First-principles data

- NaCl-type sodium bromide: PBE+D3(BJ) static εr 6.1 [measured: static permittivity 6.5 (single crystal, 293 K, at 1 kHz)]
- Mn2SeSO8 (Amm2): MACE-MPA-0 (machine-learned potential) lowest zone-center optical phonon frequency (negative if imaginary) 78.93 cm⁻¹
- CdZnSeTe (P3m1): PBE+D3 (remark: without LO-TO splitting) highest Γ-point phonon frequency 220 cm⁻¹
- SnO2, sheet: r2SCAN electron affinity χ 5.35 eV
- intermetallic RhCo (P-6m2, No. 187), +1.5% biaxial strain in (11-20), no Poisson relaxation: rVV10 calculated band gap Eg 0.00 eV
- lead zinc sulfide (PbZnS2) (P-6m2, No. 187): MACE-MPA-0 (machine-learned potential) cell volume per atom 27.6 Å^3/atom
- intermetallic Mg2Dy (P6_3/mmc, No. 194): PBEsol formation energy per atom 0.02 eV per atom
- Ag5AsBr2 (R-3m, No. 166), under 0.5 GPa pressure: PBEsol cell volume per atom 22.0 Å^3/atom
- vanadium molybdenum nitride (VMoN2) (P-6m2, No. 187), -1% isotropic strain within the (0001) plane: PBEsol density of electronic states g(E) within roughly 0.2 eV on either side of the Fermi level 0.492 states/eV per atom, strain energy 4.112 meV/atom, average in-plane stress (σxx + σyy)/2 (tensile > 0) -7.233 GPa
- Al4As3P (P-43m): GFN1-xTB (tight binding) incompressibility 69 GPa
- La2TiInO6 (P4/mmm): PBEsol cell volume per atom 13.0 Å^3/atom
- intermetallic Fe3Co2Pt (Imma, No. 74), -0.5% isotropic strain within the (001) plane: PBE a-axis length 3.891 Å, cell parameter along the b axis 6.427 Å, cell length c 11.83 Å, crystallographic density Dx 10.79 g/cm³, avg. NN distance rNN 2.467 Å, smallest first-neighbour distance of cobalt 2.419 Å